Calculated properties

According to r2SCAN meta-GGA, tetragonal Fe$_2$Sb (No. 139) has an unscreened plasma frequency of 3.41 eV, a r.m.s. Fermi speed of 4.22 ×10⁵ m/s, a figure of merit ρ$_{0λ}$ of 19.9 ×10⁻¹⁶ Ω m², a lowest Drude plasma frequency of 2.24 eV, a highest plasma frequency ω$_p$ in any direction of 3.86 eV and a ρλ product along the best axis of 15.9 ×10⁻¹⁶ Ω m².
At the r2SCAN meta-GGA level, monoclinic GaMg$_{12}$Ca$_{16}$ (No. 8) shows an unscreened plasma frequency of 1.93 eV, a r.m.s. Fermi speed of 2.40 ×10⁵ m/s, a figure of merit ρ$_{0λ}$ of 34.6 ×10⁻¹⁶ Ω m², a lowest Drude plasma frequency of 1.81 eV, a highest plasma frequency ω$_p$ in any direction of 2.01 eV and a ρλ product along the best axis of 32.3 ×10⁻¹⁶ Ω m².